At the DFT-LDA level, Hf substituting for Zr in ScZrPd6 in P4/mmm (1 in 4) (remark: doubtful: it includes the strain energy of another functional's geometry) shows an energy of substitution of -0.21 eV.

According to SG4, scandium on the hafnium site (ScHf) in WNbHfC₃ in P3m1 (1 in every 4 substituted) (remark: doubtful: the cells may differ in a second way, such as a distortion that only some of them made, so their differences needn't come from the stated change) has an energy of substitution of 0.14 eV.

At the HSE06 hybrid DFT level, platinum on the germanium site (PtGe) in kesterite CZGS (1 in every 4 substituted) (remark: doubtful: it includes the strain energy of another functional's geometry) shows an energy of substitution of 2.61 eV.

At the SevenNet-l3i5 (machine-learned potential) level, palladium on the manganese site (PdMn) (next to 6 Al and 6 Mn) in γ2-Al₈Mn₅ in R3m (1 in every 10 substituted) shows an energy of substitution of -0.44 eV.

According to DFT-LDA, boron on the carbon site (BC) in NaCN₄H₃O in Pmma (1 in every 4 substituted) (remark: doubtful: it includes the strain energy of another functional's geometry) has an energy of substitution of 1.21 eV.

According to HSE06 hybrid DFT, aluminum on the germanium site (AlGe) in PtSnGe in F-43m (1 in every 8 substituted) (remark: doubtful) has an energy of substitution of -1.14 eV.

According to GGA-PBEsol, Li substituting for Cu in CoCuAl2 in Fm-3m (1 in 8) has an energy of substitution of 0.08 eV.

According to r2SCAN meta-GGA, chromium on the tantalum site (CrTa) in A15 SnTa₃ (1 in every 24 substituted) has an energy of substitution of 0.88 eV.

At the optB88-vdW level, Zn substituting for Pt (site 1 of 4) in Mg2ZrPt9 in P4/mmm (1 in 18) (remark: doubtful: it includes the strain energy of another functional's geometry) shows an energy of substitution of 0.27 eV.

According to GGA-PBEsol, tungsten on the niobium site (WNb) in MoNb₂Ti in Fm-3m (1 in every 32 substituted) has an energy of substitution of -0.06 eV.

According to GGA-PBEsol, molybdenum on the tin site (MoSn) in chalcopyrite cadmium tin diphosphide in I-42d (1 in every 8 substituted) (remark: doubtful) has an energy of substitution of 1.36 eV.

According to DFT-LDA, beryllium on the lithium site (BeLi) in antifluorite lithia (1 in every 32 substituted) (remark: doubtful) has an energy of substitution of 2.54 eV.

At the r2SCAN meta-GGA level, silicon on the arsenic site (SiAs) (7-fold site) in CaAs₂ in Pnma (1 in every 16 substituted) shows an energy of substitution of 1.00 eV.

According to vdW-DF-cx, bismuth on the selenium site (BiSe) (site 3 of 6) in Ga₃In₅Te₂Se₆ in P1 (1 in every 12 substituted) (remark: doubtful: it includes the strain energy of another functional's geometry) has an energy of substitution of 1.93 eV.

According to r2SCAN meta-GGA, aluminum on the gallium site (AlGa) in GaPd₂Mg in P6₃/mmc (1 in every 8 substituted) has an energy of substitution of -0.31 eV.

At the GGA-PBEsol level, iron on the aluminum site (FeAl) (3-fold site) in nickel trialuminide in Pnma (1 in every 24 substituted) shows an energy of substitution of 0.56 eV.

According to MACE-MPA-0 (machine-learned potential), molybdenum on the niobium site (MoNb) in AlFeMnNb in F-43m (1 in every 8 substituted) has an energy of substitution of 0.48 eV.

At the GGA-PBEsol level, arsenic on the nitrogen site (AsN) (next to 4 Hf) in Hf₂CuLaN₄ in Cmcm (1 in every 16 substituted) (remark: doubtful: two programs disagree under PBEsol) shows an energy of substitution of 2.80 eV.

According to r²SCAN+D3(BJ)-ATM+SOC, antimony on the molybdenum site (SbMo) in AlMoTiN in P6₃mc (1 in every 8 substituted) has an energy of substitution of 3.87 eV.

At the DFT-LDA level, Mg substituting for In in InBi in P4/nmm (1 in 16) (remark: doubtful: it includes the strain energy of another functional's geometry) shows an energy of substitution of -0.30 eV.

According to GGA-PBEsol, antimony on the tellurium site (SbTe) (next to 2 Cd and 2 Zn) in Zn₂Cd₃SeTe₄ in F222 (1 in every 12 substituted) has an energy of substitution of 1.53 eV.

According to r2SCAN meta-GGA, germanium on the gallium site (GeGa) (site 5 of 5) in AlGa₅AsSb₅ in Pm (1 in every 20 substituted) (remark: doubtful) has an energy of substitution of 1.10 eV.

According to WC, Cu substituting for Au in Ba2AuS3 in C2/m (1 in 5) (remark: doubtful: it includes the strain energy of another functional's geometry) has an energy of substitution of -0.04 eV.

According to r²SCAN+SOC, W substituting for Pd in PdAl in P213 (1 in 16) has an energy of substitution of 3.53 eV.

According to GGA-PBEsol, silver on the palladium site (AgPd) in Pd₂Ca₆Ge in P31m (1 in every 6 substituted) has an energy of substitution of 0.69 eV.

At the HSE06 hybrid DFT level, silver on the mercury site (AgHg) in SnHgCa₂ in Fm-3m (1 in every 8 substituted) shows an energy of substitution of 0.57 eV.

According to DFT-LDA, Cl substituting for S in TaSnSSe3 in P3m1 (1 in 4) (remark: doubtful: it includes the strain energy of another functional's geometry) has an energy of substitution of -0.68 eV.

At the r2SCAN meta-GGA level, iridium on the cobalt site (IrCo) in cobalt monosilicide in P2₁/c (1 in every 16 substituted) shows an energy of substitution of -0.06 eV.

At the PET-OMat-S (machine-learned potential) level, gallium on the zinc site (GaZn) in PtZnLa₂O₆ in C2/m (1 in every 4 substituted) shows an energy of substitution of -0.52 eV.

At the HSE06 hybrid DFT level, Bi substituting for Ge (site 2 of 2) in Zn3Ga2Ge3N8 in Cmm2 (1 in 6) shows an energy of substitution of 4.58 eV.

At the r2SCAN meta-GGA level, Sb substituting for Ir in IrN2 in P21/c (1 in 16) (remark: doubtful) shows an energy of substitution of 1.89 eV.

According to vdW-DF2, germanium on the indium site (GeIn) in SnInY₄C₂ in P-6m2 (1 in every 4 substituted) (remark: doubtful: it includes the strain energy of another functional's geometry) has an energy of substitution of -0.30 eV.